MACE-MPA-0 (machine-learned potential) gives Hf3ZrO8 (Amm2) ([001] axis strained by +3%, remaining dimensions unchanged) an E(ε) − E(0) of 7.646 meV/atom and a uniaxial stress σ (positive in tension) of 6.746 GPa. LDA predicts that GeSc2Se2Te2 (Imm2) ((001) biaxial strain, ε = -2%) has an E(ε) − E(0) of 12.34 meV/atom and an average in-plane stress (σ_xx + σ_yy)/2 (tensile > 0) of -3.978 GPa. MACE-MPA-0 (machine-learned potential) predicts that tetragonal perovskite BaTiO3 (uniaxial strain ε = -0.5% along [100]) has an E(ε) − E(0) of 0.190 meV/atom and a uniaxial stress σ (positive in tension) of -0.900 GPa. MACE-MPA-0 (machine-learned potential) gives AlIn2GaO6 (R3) ((0001) biaxial strain, ε = -1.5%) an E(ε) − E(0) of 6.049 meV/atom and an average in-plane stress (σ_xx + σ_yy)/2 (tensile > 0) of -5.871 GPa. MACE-MPA-0 (machine-learned potential) gives monoclinic Cu6Sn5 ((001)-plane biaxial strain: +3%, cell clamped out of plane) an E(ε) − E(0) of 15.62 meV/atom and an average in-plane stress (σ_xx + σ_yy)/2 (tensile > 0) of 4.172 GPa. GFN1-xTB (tight binding) gives TiO2(B) (C2/m) ((100) biaxial strain, ε = +0.75%) an E(ε) − E(0) of 0.910 meV/atom and an average in-plane stress (σ_xx + σ_yy)/2 (tensile > 0) of 1.804 GPa. PW91 gives Pt2NiCu9 (P4/mmm) ((110) biaxial strain, ε = -1%) an E(ε) − E(0) of 1.908 meV/atom and an average in-plane stress (σ_xx + σ_yy)/2 (tensile > 0) of -2.521 GPa. PET-OMat-S (machine-learned potential) gives CoNiCu2 (P4mm) ((001) biaxial strain, ε = -1.2%) an E(ε) − E(0) of 2.002 meV/atom and an average in-plane stress (σ_xx + σ_yy)/2 (tensile > 0) of -2.448 GPa. MACE-MPA-0 (machine-learned potential) predicts that HfZrO4 (C2/m) ((010)-plane biaxial strain: +1%, cell clamped out of plane) has an E(ε) − E(0) of 3.629 meV/atom and an average in-plane stress (σ_xx + σ_yy)/2 (tensile > 0) of 5.081 GPa. PET-OMAD-S+D3(BJ) (machine-learned potential) predicts that NaSbF6 (Fm-3m) (+1.6% uniaxial strain along [110], other dimensions held) has an E(ε) − E(0) of 0.505 meV/atom and a uniaxial stress σ (positive in tension) of 0.546 GPa. PBE predicts that ZnHgSeTe (Pmm2) ((100) biaxial strain, ε = +1%) has an E(ε) − E(0) of 1.393 meV/atom and an average in-plane stress (σ_xx + σ_yy)/2 (tensile > 0) of 0.773 GPa. PBEsol gives LaRu3As2 (P6/mmm) ((0001) biaxial strain, ε = +1.6%) (remark: doubtful) an E(ε) − E(0) of 6.325 meV/atom. rigid-ion Morse (force field) gives BaSrZr2O6 (P4/mmm) (uniaxial strain ε = -0.8% along [100]) an E(ε) − E(0) of 1.085 meV/atom and a uniaxial stress σ (positive in tension) of -3.032 GPa. CHGNet 0.3.0 (machine-learned potential) gives a 2D slab of WMoS4 (+1.5% in-plane uniaxial strain perpendicular to the shortest lattice vector) an E(ε) − E(0) of 1.022 meV/atom and an in-plane uniaxial stress (+ tensile, − compressive) of 0.702 N/m. PET-MAD-S 1.6+D3(BJ) (machine-learned potential) predicts that Ge3Si3N8 (Pm) (-3% biaxial strain in the (001) plane, other dimensions held) has an E(ε) − E(0) of 35.72 meV/atom and an average in-plane stress (σ_xx + σ_yy)/2 (tensile > 0) of -17.96 GPa. PBE predicts that β-SnS (Cmcm) ((100) biaxial strain, ε = -1%) has an E(ε) − E(0) of 1.130 meV/atom and an average in-plane stress (σ_xx + σ_yy)/2 (tensile > 0) of -0.554 GPa. LDA gives MgSiN2 (R3m) ((0001) biaxial strain, ε = +3%) an E(ε) − E(0) of 22.73 meV/atom and an average in-plane stress (σ_xx + σ_yy)/2 (tensile > 0) of 11.01 GPa. MACE-MPA-0+D3(BJ) (machine-learned potential) predicts that Mg4Zn3O7 (Imm2) ((010)-plane biaxial strain: +3%, cell clamped out of plane) has an E(ε) − E(0) of 19.02 meV/atom and an average in-plane stress (σ_xx + σ_yy)/2 (tensile > 0) of 9.694 GPa. r²SCAN gives K3Ta2NbO9 (P4/mmm) (+6.75% shear strain between [100] and [001]) an E(ε) − E(0) of 19.18 meV/atom and a stress in shear of 7.189 GPa. PET-OMAD-S (machine-learned potential) gives Zr3Mo3Si2 (R32) ((0001) biaxial strain, ε = +2%) an E(ε) − E(0) of 11.39 meV/atom and an average in-plane stress (σ_xx + σ_yy)/2 (tensile > 0) of 5.388 GPa. PET-MAD-S 1.6 (machine-learned potential) predicts that Ge2Si (C2/m) ((001) biaxial strain, ε = -0.5%) has an E(ε) − E(0) of 0.502 meV/atom and an average in-plane stress (σ_xx + σ_yy)/2 (tensile > 0) of -0.719 GPa. PBEsol gives NiAu (C2/m) (-2% biaxial strain in the (100) plane) (remark: doubtful) an E(ε) − E(0) of 10.90 meV/atom. PET-OMat-S (machine-learned potential) gives Co2Si-type Ni2Ge ((100) biaxial strain, ε = -2%) an E(ε) − E(0) of 6.659 meV/atom and an average in-plane stress (σ_xx + σ_yy)/2 (tensile > 0) of -4.237 GPa. PET-OMat-S (machine-learned potential) gives YLiSi (P-62m) (-3.6% biaxial strain in the (0001) plane) an E(ε) − E(0) of 17.56 meV/atom and an average in-plane stress (σ_xx + σ_yy)/2 (tensile > 0) of -4.117 GPa. PBEsol predicts that Sn3SiGe4 (Cm) ((001) biaxial strain, ε = +0.5%) has an E(ε) − E(0) of 0.382 meV/atom and an average in-plane stress (σ_xx + σ_yy)/2 (tensile > 0) of 0.481 GPa. MACE-MPA-0 (machine-learned potential) gives Ga4Al2N3P3 (Cm) ((100) biaxial strain, ε = -3%) an E(ε) − E(0) of 11.96 meV/atom and an average in-plane stress (σ_xx + σ_yy)/2 (tensile > 0) of -4.121 GPa. r²SCAN gives Cd2Hg2S3Se (P3m1) ((10-10) biaxial strain, ε = +2%) an E(ε) − E(0) of 4.855 meV/atom and an average in-plane stress (σ_xx + σ_yy)/2 (tensile > 0) of 1.469 GPa. PET-OMAD-S+D3(BJ) (machine-learned potential) predicts that Sc2Ga2Al3N7 (Cm) (-3.6% biaxial strain in the (001) plane) has an E(ε) − E(0) of 42.07 meV/atom and an average in-plane stress (σ_xx + σ_yy)/2 (tensile > 0) of -21.32 GPa. Stillinger-Weber (force field) predicts that CdHgS2 (P3m1) (uniaxial strain ε = +2% along [0001]) has an E(ε) − E(0) of 2.928 meV/atom and a uniaxial stress σ (positive in tension) of 1.887 GPa. GFN1-xTB (tight binding) gives Ru ((10-10) biaxial strain, ε = +2.25%) an E(ε) − E(0) of 20.69 meV/atom and an average in-plane stress (σ_xx + σ_yy)/2 (tensile > 0) of 9.504 GPa. MACE-MPA-0 (machine-learned potential) predicts that RhCo3 (Pmm2) (uniaxial strain ε = -1.5% along [001]) has an E(ε) − E(0) of 2.333 meV/atom and a uniaxial stress σ (positive in tension) of -4.226 GPa. PBEsol gives AlTaO4 (Cmc21) (+1.5% biaxial strain in the (001) plane) an E(ε) − E(0) of 4.975 meV/atom and an average in-plane stress (σ_xx + σ_yy)/2 (tensile > 0) of 4.675 GPa.